DFT results

- a-In-Ga-O (cation ratio In:Ga = 1:2), O atom (bonded to 1 In and 2 Ga at 1.84 to 2.21 Å), defect-free, quenched sample 2: r2SCAN with semicore states (remark: such values missed their lab check; a learned potential made the glass) ¹⁷O QCC (C_Q) -2.90 MHz
- ordered In$_{0.75}$Al$_{0.25}$As (P-43m, No. 215), aluminum-site iron, an ordered alloy: hybrid DFT (HSE06) (remark: spin-orbit coupling matters here, and is left out; less sure for a partly filled d or f shell; this method missed its lab check) (0/-1) defect level above the top of the valence band 0.46 eV, (0/-1) defect level below the bottom of the conduction band 0.58 eV
- SnZn$_{2}$O$_{4}$ (P4$_{1}$22, No. 91), tin-site bismuth: hybrid DFT (HSE06) (remark: a charge may not be stable; this method missed its lab check on levels) zero-phonon line (ZPL) for hole capture at q = 0 2.51 eV, reorganisation energy λ for hole capture by a centre of charge 0 1.11 eV, average vibrational quantum for hole capture by a center of charge 0 62 meV, lower bound on the Huang–Rhys factor S for hole capture in charge state 0 17.9, classical nonradiative hole-trapping barrier (defect charge 0 before capture) 0.44 eV, emission peak energy for radiative hole capture in charge state 0 1.40 eV
- regular O atom near the a-Al$_{2}$O$_{3}$/a-In$_{3}$GaZn$_{2}$O$_{8}$ interface, 1.4 Å into the amorphous Al2O3 from interface 2, total charge +1, reaction: O-H → H on another O, sought towards the channel's middle: DFT (r2SCAN) (remark: one path at one site in one model; may include a change elsewhere in the stack; not checked against measurements) forward activation energy 0.78 eV, barrier height for the reverse reaction 2.08 eV, ΔE = E$_{final}$ − E$_{initial}$ -1.30 eV
- Ta(NMe2)5 adsorbed on a free monolayer of MoS2, with one top S in 16 missing, coverage 0.72 per nm², intact: HSE06-D3//r2SCAN+rVV10 (remark: not checked against measurements; the gap nearly closes, so it's sensitive to the cell and method) binding energy to the surface (negative if bound) -1.21 eV
- [001] asymmetric tilt Σ5 (740)/(810) GB of fcc-Al: DFT (PBEsol) (remark: not checked against measurements) work of separation into two free surfaces 1.78 J m-2
- ionizing collision of an electron with a free RhF molecule yielding Rh + F⁺ + 2e: PBE0-D3(BJ)//ωB97X-D3(BJ) (remark: not checked against measurements; a ground state's spin is unsure; an atom's spin-orbit lowering may be too small) thermochemical onset at 0 K 21.28 eV
- a-Si$_{3}$N$_{4}$ slab terminated by NH$_{2}$ (4.3 nm⁻²) and NH (4.3 nm⁻²), reaction [C2F3O2]* + HfCl4 → Cl* + [C2F3O2]HfCl3 at a full inhibitor layer of CF3COOH (bound by CF3COOH + NH2* → C2O2F3* + NH3; 3.4 per nm²), 1.16 nm² cell: ωB97M-V//r2SCAN+rVV10 (remark: not checked against measurements; its edge-sharing tetrahedra may be unusually reactive; one patch of a glass that a learned potential made; the slab has a lower form) transition-state energy relative to the separated reactants 0.80 eV, barrier height measured from the adsorbed state 2.03 eV, energy of the adsorbed products relative to the separated reactants -0.23 eV, ΔE, separated reactants → separated products 0.40 eV
- a-Ga-Zn-O (cation ratio Ga:Zn = 1:2), O atom (bonded to 4 Zn; 3.93 Å from the defect) at interstitial H (charge +1; as a hydroxyl; nearest metals Zn at 2.5 Å, Zn at 2.7 Å, Zn at 2.8 Å, Ga at 2.8 Å and Ga at 3.1 Å): HSE06 on r2SCAN geometries (remark: such values missed their lab check; a learned potential made the glass; includes a lasting rearrangement of the glass) ¹⁷O QCC (C_Q) 3.27 MHz
- self-trapped holes (a peroxide at charge +2) in amorphous InGaZnO4 (cooled at 3 K/ps), on atoms within a few Å of an O site at the top of the valence band, originally bonded to Ga at 1.86 Å, Zn at 1.88 Å, In at 2.10 Å, Zn at 2.15 Å: DFT (r2SCAN) (remark: a learned potential made the glass; not checked against measurements, and a related check on crystals missed; a single hole may be bound too weakly; one site in one model; the holes would rather be in the valence band) effective electron–electron correlation energy U -0.39 eV
- amorphous HfO2 and amorphous SiO2 between TiN(001) electrodes with 1.7 more O per nm², added Al atom (bonded to 5 O at 1.83 to 2.06 Å; 2.4 Å into the amorphous HfO2 from the electrode's outer plane) at Al on Hf's site (2.4 Å into the amorphous HfO2 from the electrode's outer plane) in a stack: LAK ΔSCF on r2SCAN geometries (remark: atoms' shifts narrowly missed their lab check; one small model of the interface; includes a wider rearrangement of the stack; the oxide's binding energies are probably too high) Al 2p BE (vs. E$_{F}$, calibrated to one measured line) 75.42 eV
- clean W(110), F atom (bonded to 3 W of the surface) of reacted MoF6 (split into F4Mo (on W) and 2 × F (on W)), coverage 0.88 per nm²: PBEsol ΔSCF on r2SCAN+rVV10 geometries (remark: not checked against measurements; other products may be lower) BE(F 1s) + Φ(adsorbate-free surface) − BE(F 1s, F bonded to Mo in MoF$_{6}$ gas) -3.25 eV
- Pt_Ir defect 0.6 Å beneath the Si-terminated (011) surface of IrSi, axes b < a < c: rev-vdW-DF2 height of Pt relative to the top atomic plane of the clean surface -0.52 Å, Pt displacement from the ideal lattice site 0.10 Å, distance between Pt and the closest Si atom 2.43 Å, distance between Pt and the closest Ir atom 2.81 Å, Bader charge of the platinum atom -1.06 e, maximal displacement magnitude among host atoms 0.13 Å
- (100) surface of β-ZrF$_{4}$ with one ZrF$_{4}$ unit added, reaction Zr* + 4 F* + 2 HNMe2(g) → ZrF2(NMe2)2(g) + 2 HF(g) at the added Zr atom (originally bonded to 6 F), 1.54 nm² cell: HSE06-D3(BJ)//r2SCAN+rVV10 (remark: r2SCAN+rVV10 missed its lab check on which materials etch) overall reaction energy per removed atom 3.82 eV
- Ta$_{3}$B$_{2}$ (P4/mbm, No. 127), r2SCAN structure: DFT (r2SCAN) ballistic conductance per unit area across the (001) plane 0.615 ×10¹⁵ S/m², ballistic conductance per unit area across the (100) plane 0.455 ×10¹⁵ S/m², ballistic conductance per unit area across the (110) plane 0.444 ×10¹⁵ S/m², ballistic conductance per unit area across the (101) plane 0.566 ×10¹⁵ S/m², ballistic conductance per unit area across the (111) plane 0.537 ×10¹⁵ S/m²
- gas-phase reaction CH3CH(CH3)NCHCH3 → CH3CHNCHCH3 + CH3: a collision-limit estimate on ωB97M-V//PBE0-D3(BJ) with Lindemann falloff (remark: not checked against measurements) log10 of the upper limit to the rate constant in s⁻¹ at 300 °C in 100 Pa of N$_{2}$ -10.0
- GaP, phosphorus-site oxygen, with the pure elements as reservoirs: hybrid DFT (HSE06) (remark: not checked against measurements) formation energy ΔE$_{f}$ with the Fermi level at the center of the bandgap -0.13 eV, most stable charge state with the Fermi level at midgap 1 e, defect formation energy at the valence band maximum (q = +1) -1.26 eV, defect formation energy at the valence band maximum (q = 0) 0.14 eV, defect formation energy at the valence band maximum (q = -1) 1.81 eV
- H-substituted In$_{2}$O$_{3}$ (Ia-3, 4.17% of the O sublattice, dopant concentration 1.9×10²¹ cm⁻³), periodic array of neutral dopants, at the undoped r2SCAN lattice, no spin-orbit coupling: DFT (r2SCAN) (remark: the same calculation in HSE06 missed its lab check) calculated band gap change of the undoped host at the same electron concentration in a jellium background -0.041 eV, upward shift of the absorption onset energy (pristine host, same electron density, uniform neutralising background) 1.685 eV, m*$_{opt}$ (undoped host + jellium, same electron concentration) 0.462 mₑ, Drude plasma frequency of the pristine host with the same electron concentration and a uniform compensating background 2.39 eV
- gaseous Ag(Me-amd), name: (N,N'-dimethylacetamidinato)silver: ωB97M-V//ωB97X-D3(BJ) E(cation, optimized) − E(cation, neutral geometry) -0.16 eV, anion relaxation energy, E(rearranged minimum) − E(neutral geometry) -0.36 eV
- bond scission of adsorbed CCHCHCHCHO that gives CCHCHCHCO* and H* on nickel (111): rev-vdW-DF2 (remark: this method missed its lab check) E$_{a}$ from the adsorbed reactant 0.63 eV
- Hf$_{0.5}$Zr$_{0.5}$O$_{2}$ in the tetragonal P42/nmc phase with 6.25% silicon substitution on the cation sublattice, clamped to the polar phase's (111) plane at 0% biaxial strain, in its own lowest orientation, one quasi-random Hf15Zr15Si2O64 cell: HSE06 on r2SCAN+rVV10 geometries (remark: not checked against measurements; the tetragonal cell is distorted, and is tetragonal only on average) HOMO offset relative to the polar Pca2_1 film, with levels aligned at the anions -0.12 eV, conduction band minimum relative to that of the polar Pca21 film (aligned at the anions) -0.01 eV
- clean Co(0001), Hf atom (bonded to 4 Cl, and to 3 Co of the surface) of intact adsorbed HfCl4, coverage 1.19 per nm²: RPBE ΔSCF on r2SCAN+rVV10 geometries (remark: its lab check passed, but had no case like this; its calibration, in a metal, may not carry over; about the mean of a spin-split line; less sure for a transition metal in a compound) Hf 4f7/2 BE (vs. E$_{F}$, one-point calibration to experiment) 15.49 eV
- an adlayer of atomic F on Hf/N-terminated HfN(100), 1.03 nm² cell: rev-vdW-DF2 (remark: not checked against measurements; the program warned about an electronic state) mean energy of formation per adsorbate from F$_{2}$(g) at 1.0 per nm² -5.14 eV, mean energy of formation per adsorbate from F$_{2}$(g) at 3.9 per nm² -5.10 eV, mean energy of formation per adsorbate from F$_{2}$(g) at 5.8 per nm² -5.00 eV, mean energy of formation per adsorbate from F$_{2}$(g) at 7.8 per nm² -4.93 eV, mean energy of formation per adsorbate from F$_{2}$(g) at 9.7 per nm² -4.87 eV, mean energy of formation per adsorbate from F$_{2}$(g) at 11.7 per nm² -4.69 eV
- gas-phase dissociation GeH2(py)⁺ → GeH(py)⁺ + H, py: pyridine: ωB97M-V//ωB97X-D3(BJ) (remark: not checked against measurements) ΔE of dissociation at 0 K 1.87 eV
- gas-phase formation of ZrHCl$_{3}$ and Al(CH$_{3}$)$_{2}$Cl from ZrCl$_{4}$ and AlH(CH$_{3}$)$_{2}$ via ligand exchange: CCSD(T)//ωB97X-D3(BJ) (remark: not checked against measurements) ΔH of reaction at 298 K 28.9 kJ/mol
- kingstonite (Rh$_{3}$S$_{4}$) (C2/m, No. 12), r2SCAN structure, axes c < a < b: DFT (r2SCAN) average Fermi velocity 2.65 ×10⁵ m/s
- OH-terminated amorphous SiO$_{2}$ (4.1 OH/nm²), reaction O-H* + (O)2Zr(C5H5)(NMe2)* → (O)3Zr(C5H5)* + HNMe2 (later ligand exchange; following O-H* + ZrCp(NMe2)3 → O-Zr(C5H5)(NMe2)2* + HNMe2 and then O-H* + O-Zr(C5H5)(NMe2)2* → (O)2Zr(C5H5)(NMe2)* + HNMe2; the grafted Zr is bonded to two O of the surface), 1.45 nm² cell: HSE06-D3(BJ)//r2SCAN+rVV10 (remark: r2SCAN+rVV10 missed its lab check on barriers; may be largely strain; one patch of a glass that a learned potential made) forward reaction barrier, E$_{a}$,fwd 0.26 eV, E$_{b}$,rev referenced to the adsorbed products 0.48 eV, E$_{a}$,overall incl. desorption (largest energy increase from any state to a later one) 0.55 eV
- Si-N bond breaking by H2O (aqueous, Si3N4 cluster model Si(OH)$_{3}$-NH$_{2}$), 4 further explicit waters, in pure water, associative path: LC-ωPBE-D3(BJ)/SMD//B3LYP-D4 (remark: this method missed its lab check; the change with temperature is unreliable; ωB97M-V's Si-N barriers are far below those from measured etch rates) log10 k (Eyring, per bond, k in s⁻¹, 80 °C, pure water) 3.1, log10 k (Eyring, per bond, k in s⁻¹, 160 °C, pure water) 2.9
- clean InP(110) surface, Hf atom (bonded to 4 Cl, and to P of the surface) of intact adsorbed HfCl4, coverage 0.68 per nm²: HSE06 ΔSCF on r2SCAN+rVV10 geometries (remark: not checked against measurements; less sure, as electrons probably drifted into a level that the hole pulls down; less sure for a transition metal in a compound) Hf 4f7/2 binding energy shift relative to Hf bonded to 4 Cl in gas-phase HfCl$_{4}$ -2.40 eV
- reaction C2* → 2 C* on N-terminated ε-TaN(10-11): optB88-vdW//rev-vdW-DF2 (remark: not checked against measurements) energy change of the surface reaction, each species adsorbed on its own 1.01 eV
- Ge(OH)F$_{2}$–OGe(OH)$_{3}$ + H2O (aqueous Ge–O cleavage, GeO$_{2}$ cluster model), 3 further explicit waters, in pure water, associative path: LC-ωPBE-D3(BJ)/SMD//B3LYP-D4 (remark: this method missed its lab check) free energy of the adduct INT4 relative to the isolated reactants at 25 °C 10.6 kJ/mol, G$_{rel}$ of the 5th TS (Ge-O bond scission, T = 25 °C, referenced to separated reactants) 11.2 kJ/mol, relative free energy of the product complex (PC) at 25 °C, with the sum of the isolated reactants set to zero -3.7 kJ/mol
- InAs (space group F-43m) doped with 6.6×10²⁰ cm⁻³ Be occupying 3.7% of the In sublattice, periodic array of neutral dopants, at the undoped r2SCAN+rVV10 lattice, no spin-orbit coupling: HSE06 on r2SCAN geometries (remark: not checked against measurements) E$_{V}$ − E$_{F}$ 0.207 eV, ε$_{c}$ − ε$_{F}$ 0.619 eV